Computed values

optPBE-vdW gives TaTiMo₂ in Cmmm, orthorhombic a volume of 16.6 Å³ per atom.

DFT-PBEsol gives NaTl3Br4 in Cmmm (+3% uniaxial strain along [010]) a volume of 34.0 Å³ per atom.

DFT-PBEsol predicts that NbRuSi₂ in P4/nmm, tetragonal has a volume of 14.6 Å³ per atom.

DFT-r2SCAN predicts that Ca2MgAsClI2 in Pm has a volume of 37.0 Å³ per atom.

DFT-PBEsol gives CaBeZnTe₃ in P3m1, trigonal a hole mass (harmonic mean over directions) of 0.438 m_e.

DFT-HSE06 predicts that Zr4AlC2As in P-6m2 has a volume of 16.8 Å³ per atom.

DFT (LDA) predicts that NiAs-type MgTe in P63/mmc (+1.5% shear strain between [1-100] and [11-20]) (remark: without LO-TO splitting) has a highest zone-center phonon frequency of 310 cm⁻¹.

LC-ωPBE gives ordered Si₀.₅Sn₀.₅ in Imm2, orthorhombic (pressurized to 1 GPa) a calculated band gap of 4.31 eV.

r2SCAN+rVV10 gives Ta₂PtAl₃ in P6₃/mmc, hexagonal a volume of 15.3 Å³ per atom.

DFT-PBEsol predicts that In5GaNP4As in R3 has a shear modulus (Hill average) of 34.18 GPa, a Young's modulus (Hill average) of 88.77 GPa, an elastic constant C11 of 124.4 GPa, an elastic constant C12 of 55.63 GPa, an elastic constant C13 of 40.38 GPa and an elastic constant C33 of 140.2 GPa.

DFT-PBEsol gives Nb₃WO₈ in Pm3̄m, cubic (under uniaxial strain of +2.4% in the [111] direction, other dimensions fixed) a density of states within about 0.4 eV of the Fermi level of 1.068 states/eV per atom, an energy relative to the unstrained cell of 6.090 meV/atom and a uniaxial stress, positive in tension of 8.213 GPa.

TASK gives ordered Zn₂AsI₀.₅Br₀.₅ in I4̄, tetragonal a hole mass (harmonic mean over directions) of 0.649 m_e.